formula, symmetry, system, functional, remark, result
"silicon (111) surface, initially bare with a (2×2) adatom and rest-atom structure, with 1.3 × 10¹⁴ Br atoms/cm² adsorbed", -, 1.53 nm² cell, r²SCAN+rVV10, -, number of cleaved back bonds in the supercell 0
"gallium zinc oxide (amorphous, 1 Ga per 1 Zn)", -, "O atom (bonded to 1 Ga and 3 Zn; 3.50 Å from the defect) at an O vacancy holding one H (charge +1; as H on metal; the missing O was bonded to 1 Ga and 2 Zn; nearest metals Zn at 2.0 Å, Ga at 2.1 Å, Zn at 2.3 Å, Ga at 2.9 Å and Ga at 3.2 Å)", HSE06 on r²SCAN geometries, such values missed their lab check; a learned potential made the glass, electric quadrupole coupling constant C_Q of the O-17 nucleus -2.22 MHz
the reaction CH3CCHCCH2* → CH3CCHCCH* + H* on Al-terminated NiAl(100), -, -, rev-vdW-DF2, this method missed its lab check, activation energy from the adsorbed reactant 1.06 eV
zirconium silicide ZrSi2, #63, "S bound to the Zr vacancy, S next to 2 Si and 5 Zr, host Si displaced off the lattice sites", DFT (r2SCAN), -, "lowest of the three local vibrational mode energies of S (host atoms fixed) 25 meV; S LVM energy (middle of 3 modes, fixed host) 28 meV; highest S vibrational frequency ħω in the rigid-lattice approximation 29 meV"
Ta2C, P-3m1, Ga migration by the interstitial mechanism, DFT (r2SCAN), -, q_Bader(Ga) at the transition state -1.00 e; local magnetic moment on Ga in the transition state 0 μ_B; saddle-point relaxation volume 22.6 Å^3; minimum Ga-Ta distance at the transition state 2.15 Å
Si46N32C26H28 model of a-SiCN:H at 21 at% H, -, "reaction Si-N + HCl → Si-Cl + H-N of one molecule with one Si-N bond, lowest found in a search over such bonds", PBE0-D3(BJ) on r²SCAN+rVV10 geometries, "barely checked against measurements; the glass is a bond-switching model; this glass's gap and easiest reactions may be those of defects; probably about 0.2 eV too low, to judge by coupled cluster on molecules; the molecule may have easier ways to react; the attacked bond doesn't fully break", saddle-point energy (isolated molecule + pristine glass taken as zero) -0.42 eV
"hydroxylated hexagonal (wurtzite) ZnO(10-10) with terminal OH at 3.0, bridging OH at 3.0 and H2O at 3.0 per nm²", -, "S atom (in C2H5S; bonded to C, and to Zn of the surface; accepting 2 H bonds from O) of reacted EtSH (split into C2H5S (on Zn) and H2O (with OH from the slab, with no bond to the surface)), coverage 0.75 per nm²", r²SCAN ΔSCF on r²SCAN+rVV10 geometries, "its lab check passed, but had no case like this; other products may be lower", "EB(S 2p3/2) (adsorbate-free surface E_vac = 0, calibrated to one experimental line) 166.19 eV"
bare TiN(100) surface, -, "C atom (in C9H21O3Ti; bonded to 3 H and C; one of 6 alike) of the adsorbed product of the step Ti(OiPr)4 → Ti(OiPr)3* + OiPr*, coverage 0.86 per nm²", PBEsol ΔSCF on r²SCAN+rVV10 geometries, not checked against measurements; not fully relaxed in its magnetic state; the product may have lower forms; the hole is probably overscreened in this small cell, "core-level C 1s binding-energy shift (relative to C bonded to 3 H and C in gaseous Ti(OiPr)4, after adding the adsorbate-free surface's work function) -1.22 eV"
SiCl4* → SiCl3* + Cl* on Ni/Si-terminated NiSi(111) with 2.6 preadsorbed PF3 per nm², -, 1.16 nm² cell, RPBE//rev-vdW-DF2, "the reactant is unbound in this method, so this means little", activation energy from the adsorbed reactant 1.53 eV
CH3 on Al/Sc-terminated Al3Sc(111) at a CH3 precoverage of 8.6 per nm², -, 1.16 nm² cell, rev-vdW-DF2, -, net Bader charge of the adsorbate -0.73 e; Δφ on adsorption -0.02 eV; upper end of the adsorbate's harmonic vibrational spectrum 3066 cm-1
zincblende GaSb, -, "point defect H_i, charge +1, no free-carrier scattering", PBEsol (partly with r²SCAN force constants) + T-matrix and Boltzmann transport, "the same calculation in r2SCAN missed its lab check on dopants that give free carriers; the defect's scattering is probably a little low; the host's gap nearly or wholly closes in this functional; rough, as an atom is too loosely held to be harmonic", critical defect density nc for a 10% loss of lattice thermal conductivity (LTC) at 300 K 8e+18 cm^-3; critical defect density nc for a 50% loss of lattice thermal conductivity (LTC) at 300 K 1.8e+20 cm^-3
(-111)-oriented monoclinic HfO2 with a bare surface, -, "band of the antisymmetric C-H stretch of CH3 bonded to N (the 3rd highest in wavenumber of 3 such; 2 modes per cell) at the reacting site after the step SiMe2(NMe2)2 → SiMe2(NMe2)* + NMe2*, 1.3 nm² cell", DFT (PBEsol), the product may have lower forms, mean bond distance of the stretching bonds 1.115 Å